Simulation summary

DFT (PBEsol) run on NbZr2TiO8 (niobium zirconium titanium oxide) [No. 82] finished: enthalpy of formation = -3.18 eV atom⁻¹
PET-MAD-S 1.6 (machine-learned potential) run on Ca4Cl5F3 [P-43m] finished: enthalpy of formation = -3.11 eV atom⁻¹
DFT (PBE) run on InB2N3 [No. 8] finished: enthalpy of formation = -0.59 eV atom⁻¹
DFT (PBEsol) run on TiSiO4 [No. 3] finished: enthalpy of formation = -2.95 eV atom⁻¹
PBE+D3(BJ) run on Ti2Pd3AlCl2 (titanium palladium aluminum chloride) [No. 119] finished: enthalpy of formation = -0.70 eV atom⁻¹
DFT (PBEsol) run on intermetallic NaSn2 [No. 139] finished: enthalpy of formation = -0.13 eV atom⁻¹ [experiment: NaSn2 (phase not stated): formation enthalpy -20 kcal/mol (298 K)]
WC run on intermetallic NiMo [No. 10] finished: enthalpy of formation = 0.06 eV atom⁻¹
DFT (PBEsol) run on intermetallic PtCdAl2 [No. 164] finished: enthalpy of formation = -0.41 eV atom⁻¹